Calculated properties

HSE06+D3(BJ) predicts that C10H6Cl2AgI4N2 [P-1, No. 2] (remark: doubtful: it includes the strain energy of another functional's geometry) has a ΔH_f of 0.0 eV atom⁻¹.
PET-OMat-S (machine-learned potential) predicts that TaWIrRh5 [Amm2, No. 38] has an incompressibility of 274 GPa.
PBEsol gives SrCaMgIn7 [P-4m2, No. 115] an electronic DOS in a window of about ±0.4 eV centered on the Fermi energy of 0.332 states/eV per atom.
MACE-MPA-0 (machine-learned potential) gives ScAl2Ga6 [P6/mmm, No. 191] (remark: doubtful: it relaxed to a cell whose proportions differ from the given one's by over 8%; without LO-TO splitting) a top zone-centre optical mode of 192 1/cm.
PBEsol predicts that Ca3Cu2Be2P4 [P-3m1, No. 164] has a volumetric mass density of 3.423 g/cm³, a mean nearest-neighbour distance of 2.421 angstrom, a lattice parameter a of 3.896 angstrom, a unit-cell parameter c of 14.36 angstrom and an average distance from the Be site to its 4 nearest neighbors of 2.298 angstrom.
rSCAN predicts that Ca3SeTe2 [P-3m1, No. 164] (in the unit cell of Ca3STe2) has an electron effective mass of 0.36 m0.
PBEsol predicts that KLiZn3O4 [Cm] has a ΔH_f of -1.6 eV atom⁻¹.
r2SCAN+SOC predicts that AuCu4Mg3Zn [Fmm2] (remark: doubtful: it includes the strain energy of another functional's geometry) has a ΔH_f of -0.1 eV atom⁻¹.
HSE06 predicts that La3Ru2Ge3 [C2/m] (+1% biaxial strain in the (010) plane) has an atomic volume of 24 A^3/atom.
r2SCAN predicts that Mn3NbZn8 [P3m1, No. 156] (at a pressure of 15 GPa) has a theoretical bandgap of 0.0 eV.
r2SCAN predicts that NbNi4 [I4/m, No. 87] has a ΔH_f of -0.2 eV atom⁻¹.
r2SCAN gives La2FeTe [R-3m] an aggregate compressional wave velocity V_P of 3.182 km/s, a S-wave velocity of the polycrystalline material of 1.522 km/s and a Debye temperature from elastic constants of 161.1 K.
GFN1-xTB (tight binding) predicts that RhCu7 [Fm-3m, No. 225] (-2% biaxial strain parallel to (001)) has an atomic volume of 14 A^3/atom.
r2SCAN predicts that TiZr2Cu [P4mm] has a volumetric mass density of 6.530 g/cm³, a mean nearest-neighbour distance of 2.791 angstrom, a lattice parameter a of 3.103 angstrom, a unit-cell parameter c of 7.761 angstrom and an average distance from the Zr site to its 14 nearest neighbors of 3.205 angstrom.
r2SCANh gives Mg2HgZnS4 [I-42m, No. 121] a theoretical smallest valence-to-conduction band gap at the same k-point of 2.794 eV.
PBEsol+DMFT gives SrMnIrAs2 [F222, No. 22] (uniaxially strained by +1.6% along [001]) a largest long-lived d-shell local moment in the paramagnetic state of 2.512 μ_B and a largest unscreened (instantaneous) d-shell local moment of 2.957 μ_B.
r2SCAN gives MoPd3Te2Se6 [P1, No. 1] a theoretical bandgap of 0.0 eV.
HSE06 gives SrGa2O4 [Pnma, No. 62] (in the unit cell of CaGa2O4) a theoretical smallest valence-to-conduction band gap at the same k-point of 5.248 eV.
TM predicts that D022 NbNi3 has an electronic DOS in a window of about ±0.2 eV centered on the Fermi energy of 0.419 states/eV per atom and an average Fermi velocity of 4.000 10⁵ m/s.
SCAN+rVV10 gives CsCl-type IrAl an electronic DOS in a window of about ±0.2 eV centered on the Fermi energy of 0.236 states/eV per atom.
PBEsol gives RbNCO [R3m, No. 160] (in the unit cell of KNCO) (remark: without LO-TO splitting) a top zone-centre optical mode of 2226 1/cm.
PET-OMat-S (machine-learned potential) gives Nb3Cr3Ge2 [R32, No. 155] a ΔH_f of -0.1 eV atom⁻¹.
r2SCAN predicts that WCo5 [Cmmm, No. 65] has a net magnetization of 1.0 μB per atom.
MN15-L predicts that FeAl [Pm-3m] (+4.5% shear strain between [001] and [110]) has a net magnetization of 1.1 μB per atom.
PBEsol gives BeGa2SiN4 [I-42m, No. 121] a Debye temperature from elastic constants of 795.3 K.
SevenNet-l3i5 (machine-learned potential) predicts that TaNb2Ni2Al7 [Cm, No. 8] (at a pressure of 16 GPa) has an atomic volume of 14 A^3/atom.
r2SCAN gives NbPtAg3Pd [Pm, No. 6] (Pm-type ordering) an electronic DOS in a window of about ±0.4 eV centered on the Fermi energy of 0.620 states/eV per atom.
HSEsol gives KHg2PSe4 [I222, No. 23] a theoretical bandgap of 0.9 eV.
rVV10 predicts that SrVMnP2 [I-4m2, No. 119] (remark: doubtful; without LO-TO splitting) has a top zone-centre optical mode of 359 1/cm.
PBEsol predicts that MnCoPt6Ni [Fmm2, No. 42] has a net magnetization of 0.8 μB per atom.
PBEsol+DMFT predicts that Na2Cu2CrTe4 [C2/m, No. 12] has a largest long-lived d-shell local moment in the paramagnetic state of 3.491 μ_B and a largest unscreened (instantaneous) d-shell local moment of 3.688 μ_B.
r2SCAN gives V2WO8 [Cmm2, No. 35] (-0.5% biaxial strain parallel to (001)) a harmonic average of the effective mass of holes over crystal directions of 1.852 m0, a strain energy of 0.748 meV per atom and a mean in-plane stress (negative in compression) of -1.923 GPa.